Calculated properties

compound; system; functional; remark; result
amorphous ternary oxide containing indium and zinc in a mole ratio of 1 to 2; "O atom (bonded to 2 In and 2 Zn; 2.74 Å from the defect) at an O vacancy holding two H (charge 0; as two H on metals; the missing O was bonded to 2 In and 1 Zn; nearest metals Zn at 1.8 Å, In at 1.9 Å, In at 2.4 Å, In at 3.1 Å and Zn at 3.6 Å)"; HSE06 on r2SCAN geometries; "such values missed their lab check; a learned potential made the glass"; quadrupole coupling C_Q of ¹⁷O -3.01 MHz
amorphous ternary oxide containing gallium and zinc in a mole ratio of 1 to 2; O atom (bonded to 3 Ga and 1 Zn at 1.87 to 2.23 Å), undefected host, quenched structure no. 6; r2SCAN with semicore states; "such values missed their lab check; a learned potential made the glass"; quadrupole coupling C_Q of ¹⁷O 3.60 MHz
In-Ga-Zn oxide (amorphous, 1:3:2 metal atomic ratio); "O atom (bonded to 2 Ga and 1 Zn; to 3 Ga and 1 Zn without the defect; 3.20 Å from the defect) at an O vacancy with one H 2.5 Å away (charge -1; as H on metal; the missing O was bonded to 2 In, 1 Ga and 1 Zn; the metals nearest to the vacant site are In at 1.8 Å, In at 1.9 Å, Ga at 2.3 Å, Zn at 2.5 Å and Zn at 3.7 Å)"; r²SCAN; "such values missed their lab check; a learned potential made the glass; metals trap two of the electrons, and in HSE06 such forms are almost never as stable as charge +1"; "quadrupole coupling C_Q of ¹⁷O -4.03 MHz; field-gradient asymmetry η 0.72"
amorphous In-Zn oxide (In:Zn = 5:1); "O atom (bonded to 2 In and 2 Zn; 3.72 Å from the defect) at interstitial H (charge -1; as a hydroxyl; nearest metals In at 2.4 Å, In at 2.7 Å, In at 2.8 Å, In at 2.8 Å and Zn at 3.2 Å)"; HSE06 on r2SCAN geometries; "such values missed their lab check; a learned potential made the glass; it may ionize in a larger cell; metals trap two of the electrons, and in HSE06 such forms are almost never as stable as charge +1; includes a lasting rearrangement of the glass"; quadrupole coupling C_Q of ¹⁷O 2.39 MHz
amorphous In-Ga oxide (In:Ga = 1:2); "O atom (bonded to 1 In and 2 Ga; to 2 In and 2 Ga without the defect; 3.74 Å from the defect) at an O vacancy (charge 0; the missing O was bonded to 2 In and 1 Ga; nearest metals In at 1.8 Å, Ga at 1.8 Å, In at 2.5 Å, Ga at 3.6 Å and Ga at 3.6 Å)"; LAK on r2SCAN geometries; "such values missed their lab check; a learned potential made the glass"; quadrupole coupling C_Q of ¹⁷O 3.27 MHz
Ga2O3 with an amorphous structure; "O atom (bonded to 3 Ga; 2.92 Å from the defect) (the lower in coupling of 2 such) at an O vacancy holding two H (charge +2; as one H on metal and a hydroxyl; the missing O was bonded to 3 Ga; nearest metals Ga at 1.8 Å, Ga at 1.9 Å, Ga at 2.3 Å, Ga at 3.0 Å and Ga at 3.7 Å)"; HSE06 on r2SCAN geometries; "such values missed their lab check; a learned potential made the glass"; quadrupole coupling C_Q of ¹⁷O 5.86 MHz
In-Ga-Zn oxide (amorphous, 1:1:2 metal atomic ratio); "O atom (bonded to 1 Ga and 3 Zn; 3.07 Å from the defect) at interstitial H (charge -1; as H on metal; nearest metals Zn at 1.7 Å, In at 2.0 Å, In at 2.8 Å, Zn at 3.1 Å and Ga at 3.4 Å)"; HSE06 on r2SCAN geometries; "such values missed their lab check; a learned potential made the glass; usually not the lowest form at this charge"; quadrupole coupling C_Q of ¹⁷O 4.77 MHz
amorphous ternary oxide containing indium and gallium in a mole ratio of 1 to 1; "O atom (bonded to 1 In and 2 Ga; 2.87 Å from the defect) at an O vacancy (charge +2; the missing O was bonded to 1 In and 2 Ga; nearest metals Ga at 1.7 Å, Ga at 1.8 Å, In at 2.1 Å, Ga at 2.9 Å and Ga at 3.2 Å)"; LAK on r2SCAN geometries; "such values missed their lab check; a learned potential made the glass; includes a lasting rearrangement of the glass"; quadrupole coupling C_Q of ¹⁷O 3.86 MHz
amorphous In-Ga-Zn oxide (In:Ga:Zn = 5:1:6); "O atom (neighbours Ga at 1.86 Å (which has 4 O), Ga at 1.92 Å (3 O), In at 2.11 Å (6 O); 3.03 Å from the defect) at an O vacancy with one H 2.7 Å away (charge -1; as H on metal; the missing O was bonded to 1 In, 1 Ga and 1 Zn; the metals nearest to the vacant site are Ga at 1.6 Å, Zn at 1.7 Å, In at 2.3 Å, Zn at 3.2 Å and Zn at 3.7 Å)"; HSE06 on r2SCAN geometries; "such values missed their lab check; a learned potential made the glass; it may ionize in a larger cell; metals trap two of the electrons, and in HSE06 such forms are almost never as stable as charge +1"; "quadrupole coupling C_Q of ¹⁷O 5.27 MHz; field-gradient asymmetry η 0.41"
amorphous ternary oxide containing gallium and zinc in a mole ratio of 2 to 1; "O atom (bonded to 3 Ga and 1 Zn; to 2 Ga and 1 Zn without the defect; 3.94 Å from the defect) at an O vacancy (charge +2; the missing O was bonded to 2 Ga and 1 Zn; nearest metals Ga at 1.9 Å, Ga at 2.1 Å, Zn at 2.5 Å, Ga at 3.4 Å and Ga at 3.5 Å)"; HSE06 on r2SCAN geometries; "such values missed their lab check; a learned potential made the glass"; quadrupole coupling C_Q of ¹⁷O 4.00 MHz
amorphous In-Ga oxide (In:Ga = 3:1); "O atom (bonded to 2 In and 2 Ga; 2.59 Å from the defect) at an O vacancy holding two H (charge +2; as one H on metal and a hydroxyl; the missing O was bonded to 3 In and 1 Ga; nearest metals In at 2.1 Å, Ga at 2.2 Å, In at 2.2 Å, In at 2.5 Å and In at 3.4 Å)"; r²SCAN; "such values missed their lab check; a learned potential made the glass"; "quadrupole coupling C_Q of ¹⁷O 1.81 MHz; field-gradient asymmetry η 0.73"
InGaZnO4 with an amorphous structure; "O atom (neighbours Ga at 2.02 Å (which has 5 O), In at 2.08 Å (5 O), In at 2.10 Å (5 O), Zn at 2.40 Å (5 O); 2.55 Å from the defect) at an O vacancy with one H 2.2 Å away (charge -1; as H on metal; the missing O was bonded to 1 In, 1 Ga and 1 Zn; the metals nearest to the vacant site are In at 1.6 Å, Ga at 1.7 Å, Zn at 2.5 Å, Zn at 2.7 Å and Ga at 3.7 Å)"; HSE06 on r2SCAN geometries; "such values missed their lab check; a learned potential made the glass; metals trap two of the electrons, and in HSE06 such forms are almost never as stable as charge +1"; "quadrupole coupling C_Q of ¹⁷O 4.21 MHz; field-gradient asymmetry η 0.04"